Simulation summary

- CrTe₄Ti₂ in C2/m, No. 12: DFT (PBEsol) near-Fermi-level density of states (DOS, window half-width ≈ 0.2 eV) 0.698 states/eV per atom, DOS spin polarization near E_F 18.23 %, maximum local spin moment 2.988 Bohr magnetons
- AgCuIn₂Te₄ in I-42m, No. 121: DFT (r2SCAN) second-order elastic constant C44 24.51 GPa, Poisson's ratio ν_H in the Hill approximation 0.327, longitudinal sound speed in the polycrystalline material 3.423 km s⁻¹, polycrystalline shear wave velocity 1.734 km s⁻¹, Debye characteristic temperature from elastic data 182.2 K
- As₂BiSeY₄ in P2/m, No. 10, neutral arsenic vacancy (site 1 of 2), 32-atom cell, from the pure elements: r2SCAN+D3(BJ)-ATM E_form 4.54 eV
- UFe2B6 in Immm, C substituting for B (3-fold site), 1 in 18: hybrid DFT (HSE06) near-Fermi-level density of states (DOS, window half-width ≈ 0.4 eV) 0.220 states/eV per atom, DOS spin polarization near E_F -15.06 %, total spin magnetic moment of the cell 13.78 Bohr magnetons, maximum local spin moment 1.653 Bohr magnetons
- Al₂BP₃ in Imm2, No. 44, (100) face, 3.6 Å film: hybrid DFT (HSE06) theoretical VBM–CBM gap 2.66 eV
- AgSn2Se3 in Immm: DFT (r2SCAN) formation energy -0.35 eV per atom
- LiMgRh₂Zn₂ in P1, No. 1: hybrid DFT (HSE06) near-Fermi-level density of states (DOS, window half-width ≈ 0.4 eV) 0.275 states/eV per atom
- BPt₂ in Pnnm, No. 58: DFT (r2SCAN) volume 13.1 Å³ per atom
- Pb₆S₅Te in C2/m, No. 12, (100) face, 10.4 Å film: AM05 IP 3.95 eV
- Co₄NbNi in F-43m, No. 216, neutral nickel antisite on the cobalt site, 24-atom cell: DFT (r2SCAN) near-Fermi-level density of states (DOS, window half-width ≈ 0.4 eV) 1.034 states/eV per atom, DOS spin polarization near E_F -57.20 %, total spin magnetic moment of the cell 23.38 Bohr magnetons, maximum local spin moment 1.790 Bohr magnetons
- BiScZr in I4/mmm, No. 139, neutral bismuth vacancy, 30-atom cell: r2SCAN+SOC near-Fermi-level density of states (DOS, window half-width ≈ 0.4 eV) 1.013 states/eV per atom
- Ce₂Fe₃Ge₉La in Fmm2, No. 42: vdW-DF2 (remark: doubtful: the average over energy may be far from the value at the Fermi level itself, and can even change the other way) near-Fermi-level density of states (DOS, window half-width ≈ 0.4 eV) 1.445 states/eV per atom
- CrPt₆V in P4/mmm, No. 123: DFT-LDA magnetic moment 0.48 Bohr magnetons per atom
- Ga₈MgPd₆, thin film exposing the (10-11) face, about 12 Å thick (on the ordered crystal's own axes): DFT (r2SCAN) near-Fermi-level density of states (DOS, window half-width ≈ 0.2 eV) 0.284 states/eV per atom
- CoPt₄Zn₃ in Fmmm, No. 69: DFT (PBEsol) (remark: doubtful: it relaxed to a cell whose proportions differ from the given one's by over 8%) near-Fermi-level density of states (DOS, window half-width ≈ 0.4 eV) 0.604 states/eV per atom, DOS spin polarization near E_F -47.99 %, maximum local spin moment 1.788 Bohr magnetons
- Cu₃GaMg₂ in P6₃/mmc, No. 194: DFT (r2SCAN) lattice parameter a 5.052 Å, unit-cell edge length c 7.880 Å, calculated density 5.892 g/cm3, mean NN distance 2.585 Å, Mg–neighbour distance averaged over the 16 closest atoms 2.947 Å
- Al₆Co₂PtRh₃ in Cmmm, No. 65: PET-OMat-S (machine-learned potential) K_0 181 GPa
- MgO in P6₃mc, No. 186, (10-10) face, 11.3 Å film: HSE03 IP 5.78 eV; vs measured: MgO (Fm-3m): ionisation energy 6.7 eV (MIES)
- Te₈TiZr₃, 2D sheet: DFT (r2SCAN) lattice parameter a 7.943 Å, distance between the outermost atomic planes 3.570 Å
- InSe₄Sn₃ in P4/mmm, No. 123, (110) face, 14.8 Å film: r2SCAN+SOC E_vac − E_F 4.15 eV
- CoCu₃Ti₄ in I4mm, No. 107, neutral titanium vacancy (site 2 of 3), 32-atom cell, from the pure elements: PET-OMAD-S (machine-learned potential) E_form 2.46 eV
- CoNi₂Pt in I-4m2, No. 119: HISS near-Fermi-level density of states (DOS, window half-width ≈ 0.2 eV) 0.423 states/eV per atom, DOS spin polarization near E_F -58.64 %, maximum local spin moment 2.352 Bohr magnetons
- InSc₄Se₆ in P2₁/m, No. 11: BEEF-vdW near-Fermi-level density of states (DOS, window half-width ≈ 0.4 eV) 0.332 states/eV per atom
- Hf₄N₈Zr₃ in C2/m, No. 12: r2SCAN+SOC near-Fermi-level density of states (DOS, window half-width ≈ 0.4 eV) 0.196 states/eV per atom
- InTi in Pmma, No. 51, (100) face, 9.7 Å film: mTASK E_vac − E_F 3.71 eV
- CGeHfZr in P-6m2, No. 187, neutral carbon vacancy, 32-atom cell: DFT (r2SCAN) near-Fermi-level density of states (DOS, window half-width ≈ 0.4 eV) 0.420 states/eV per atom
- BaInRh₂ in R-3m, No. 166, (11-20) face, 6.9 Å film: hybrid DFT (HSE06) (remark: doubtful: it includes the strain energy of another functional's geometry) E_surf 0.94 J/m^2
- La₂PtSn₂ in C2/m, No. 12, (010) face, 7.0 Å film: rev-vdW-DF2 theoretical VBM–CBM gap 0.00 eV
- AlCrLa₃S₇ in P6₃, No. 173, selenium atom occupying a sulfur lattice site (site 1 of 3), 1 in 14: r2SCAN+rVV10 (remark: doubtful: the k-points may have missed a band edge, or a crossing of bands) theoretical HOMO-LUMO gap 0.058 eV
- MgMn₄O₈ in C2, No. 5, sulfur atom occupying an oxygen lattice site (site 4 of 4), 1 in 16: hybrid DFT (HSE06) (remark: doubtful: it includes the strain energy of another functional's geometry) substitutional energy 3.03 eV
- Bi₂F₂OS in Pmc2₁, No. 26, titanium atom occupying a bismuth lattice site (7-fold site), 1 in 8: HSE06+D3(BJ) theoretical max. energy gap near E_F 1.947 eV, theoretical HOMO-LUMO gap 0.869 eV, total spin magnetic moment of the cell 1 Bohr magnetons, maximum local spin moment 0.229 Bohr magnetons
- BTe₂Ti₄ in I4/m, No. 87, neutral native boron interstitial, 28-atom cell, from the pure elements: PET-OMAD-S (machine-learned potential) E_form 0.43 eV